Simulation summary

[HSE06] In4Sb3P (space group Cm), -1% uniaxial strain along [001]: atomic volume = 32.3 Å3/atom
[PBEsol] Cd7S3Te4 (space group Imm2): modulus of rigidity (Hill average) = 15.34 GPa, Young's modulus E in the Hill approximation = 41.52 GPa, Poisson's ratio (Voigt–Reuss–Hill average) = 0.353, polycrystalline longitudinal elastic wave velocity vl = 3.486 km/s, S-wave velocity of the polycrystalline material = 1.661 km/s
[r²SCAN+rVV10] SnPbSi2O8 (space group P2/m): calculated smallest valence-to-conduction band gap at the same k-point = 1.541 eV
[PET-MAD-S 1.6 (machine-learned potential)] ordered Mg₀.₂Hg₀.₈Se (space group I4̄m2): formation enthalpy = -0.49 eV per atom
[HSE06] Zn₂HgCdSe₄ (space group P4̄2m): calculated smallest valence-to-conduction band gap at the same k-point = 1.300 eV, mh* (harmonic average over directions) = 0.226 m_0
[PET-OMat-S (machine-learned potential)] Ta₄N₃ (space group I4/mmm), uniaxially strained by +1.6% along [001]: strain energy per atom = 4.635 meV/atom, axial stress under uniaxial loading (tensile positive) = 7.688 GPa
[PBEsol+SOC] BaNaAs (space group P4/nmm): calculated smallest valence-to-conduction band gap at the same k-point = 0.404 eV
[r2SCAN] ordered CaS₀.₂₅Se₀.₇₅ (space group Cmmm), biaxial ε∥ = -2.4%, (001) plane: unit-cell parameter a = 8.112 Å, unit-cell parameter b = 11.47 Å, cell parameter along the c axis = 4.217 Å, density ρ = 3.634 g/cm3, mean nearest-neighbour (NN) spacing = 2.858 Å, shortest center-to-vertex distance in the Ca coordination polyhedron = 2.828 Å
[PBEsol] ScTiCu₄SiAl (space group P4/mmm) (remark: without LO-TO splitting): highest Γ-point phonon frequency = 326 1/cm
[PBEsol] Pt2AgAu (space group P2/m): lowest ω_opt(Γ) (< 0 if imaginary) = 71.68 1/cm
[HSE06] NiCo₅Pt₂Ge₄ (space group Fmm2) (remark: doubtful: the cell isn't fully relaxed): average DOS within approximately ±0.4 eV of the Fermi level = 0.292 states/eV per atom, spin polarization near the Fermi level = -2.06 %, largest local magnetic moment (spin contribution) = 1.949 Bohr magnetons, alloy formation enthalpy from the P4mm parent compounds PtNi₃Ge₂ and PtCo₃Ge₂ = -10.24 meV/atom
[PBEsol] MgO (space group Fm-3m), +2% uniaxial strain along [001]: calculated smallest valence-to-conduction band gap at the same k-point = 4.496 eV; vs expt.: unstrained MgO (rock-salt, Fm-3m): band gap = 7.8 eV (approximate)
[rVV10] WOCl₄ (space group I4), biaxial ε∥ = +1%, (001) plane: calculated smallest valence-to-conduction band gap at the same k-point = 1.898 eV
[PBEsol] Mo₂TiN (space group P4/nmm): bulk modulus B0 = 263 GPa
[PET-MAD-S 1.6 (machine-learned potential)] Zr2N2Te (space group P63/mmc), +1% biaxial strain in the (0001) plane (remark: without LO-TO splitting): highest Γ-point phonon frequency = 618 1/cm
[HSE06] LiC₂O₂ (space group C2/m), biaxial ε∥ = +1%, (010) plane: lowest ω_opt(Γ) (< 0 if imaginary) = 89.55 1/cm
[PBEsol] NaBaBO3 (space group C2/m): formation enthalpy = -2.58 eV per atom
[r²SCAN+D3(BJ)-ATM] Zn₂Li₂RbCsO₄ (space group C222): mean high-frequency relative permittivity = 3.424, long-wavelength refractive index n∞ averaged over polarisation directions = 1.851
[BLYP+D3] CsKBr2 (space group R-3m): formation enthalpy = -2.45 eV per atom
[PBEsol] VNb₂Zr₂N₅ (space group P3m1): bulk modulus B0 = 291 GPa
[LDA] AlAgSiTe₄ (space group I4̄): calculated energy band gap = 0.83 eV
[PBEsol] Hf3RuZn2 (space group P4/mmm) (remark: without LO-TO splitting): highest Γ-point phonon frequency = 185 1/cm
[HSE12s+SOC] I₂Br (space group C2), uniaxially strained by +2% along [010]: calculated smallest valence-to-conduction band gap at the same k-point = 2.121 eV
[r2SCAN] Cd₃ZnSb₄P₄ (space group P1): effective mass of electrons = 0.21 m_0